Simulation summary

- aluminum orthovanadate (AlVO$_{4}$) (Fd$\bar{3}$m): TASK direction-averaged hole mass m$_{h}$ (harmonic mean) 1.459 m₀
- InSc$_{3}$Se$_{6}$ (R3): MGGAC direction-averaged hole mass m$_{h}$ (harmonic mean) 0.439 m₀
- MgZn3Hg2TeSSe4 (Cm), 2 + 2 superlattice: DFT-PBEsol direction-averaged hole mass m$_{h}$ (harmonic mean) 0.157 m₀
- Ag$_{2}$CaSrAsP (P$\bar{3}$m1), 2 + 2 superlattice: DFT (r2SCAN) direction-averaged hole mass m$_{h}$ (harmonic mean) 0.066 m₀, isotropic shear modulus μ (Hill approximation) 36.27 GPa, Young's modulus E in the Hill approximation 90.90 GPa, C$_{11}$ 142.5 GPa, C$_{12}$ 57.21 GPa, C$_{13}$ 28.08 GPa
- Na$_{4}$SiGeO$_{6}$ (Cm), 1 + 1 superlattice: DFT (LDA) direction-averaged hole mass m$_{h}$ (harmonic mean) 3.402 m₀, isotropic shear modulus μ (Hill approximation) 32.18 GPa, Young's modulus E in the Hill approximation 83.74 GPa, ω$_{max}$(Γ) of the simulation cell 1003 cm⁻¹, Poisson's ratio from the Hill-averaged bulk and shear moduli 0.301, polycrystalline longitudinal sound velocity 6.010 km s⁻¹
- Ga$_{2}$AsP (Pca2$_{1}$), 2 + 2 superlattice: r²SCAN-L direction-averaged hole mass m$_{h}$ (harmonic mean) 0.222 m₀
- LaBrClI (Pm), 1 + 1 superlattice: hybrid DFT (HSE06) direction-averaged hole mass m$_{h}$ (harmonic mean) 1.282 m₀
- Sn$_{2}$Ir$_{2}$SeS (Pc), 2 + 2 superlattice: r²SCAN+SOC direction-averaged hole mass m$_{h}$ (harmonic mean) 0.271 m₀
- Mg2SiGeO6 (C2/m), 1 + 1 superlattice: DFT (r2SCAN) direction-averaged hole mass m$_{h}$ (harmonic mean) 1.211 m₀
- LiNbO3-type ZnSnO3 (R3c): MS-B86bl direction-averaged hole mass m$_{h}$ (harmonic mean) 2.092 m₀
- ZnRbAs (P6$_{3}$/mmc): rMS-RPBEl direction-averaged hole mass m$_{h}$ (harmonic mean) 0.074 m₀
- Mg$_{2}$SrBaO$_{8}$ (C2), 1 + 1 superlattice: hybrid DFT (HSE06) direction-averaged hole mass m$_{h}$ (harmonic mean) 2.159 m₀
- PbLiNaGeBr$_{6}$ (R3): DFT (r2SCAN) direction-averaged hole mass m$_{h}$ (harmonic mean) 0.795 m₀
- Mg2PN3 (Cmc21): DFT (r2SCAN) direction-averaged hole mass m$_{h}$ (harmonic mean) 1.160 m₀
- LiNaTaNbSe6 (Cm), 1 + 1 superlattice: AM05 direction-averaged hole mass m$_{h}$ (harmonic mean) 0.789 m₀
- PNCl2 (Cmc21): HSE06+D3 (remark: doubtful) direction-averaged hole mass m$_{h}$ (harmonic mean) 3.401 m₀
- Cd$_{2}$Ag$_{2}$ScLaP$_{4}$ (P3m1), 2 + 2 superlattice: DFT-PBEsol direction-averaged hole mass m$_{h}$ (harmonic mean) 0.176 m₀
- SnPb$_{3}$S$_{2}$Te$_{2}$ (Cm): DFT (r2SCAN) (remark: doubtful) direction-averaged hole mass m$_{h}$ (harmonic mean) 0.206 m₀
- cubic boron phosphide: MGGAC direction-averaged hole mass m$_{h}$ (harmonic mean) 0.282 m₀, median optical transition energy E$_{med}$ 6.947 eV
- monoclinic Ba2HFI2 (No. 11), (2+2) SL: GLLB-SC (remark: doubtful) direction-averaged hole mass m$_{h}$ (harmonic mean) 1.622 m₀
- monoclinic In3GaTeSeS2 (No. 6), (3+3) SL: DFT-PBEsol direction-averaged hole mass m$_{h}$ (harmonic mean) 0.802 m₀
- PbSnSb$_{2}$O$_{4}$ICl (Amm2), 1 + 1 superlattice: DFT (r2SCAN) direction-averaged hole mass m$_{h}$ (harmonic mean) 1.268 m₀
- Ac2H2ClFI2 (R3m), 1 + 1 superlattice: r²SCAN+D3(BJ) direction-averaged hole mass m$_{h}$ (harmonic mean) 1.816 m₀
- stannous oxide (SnO) (Pmn2$_{1}$): GLLB-SC (remark: doubtful) direction-averaged hole mass m$_{h}$ (harmonic mean) 0.819 m₀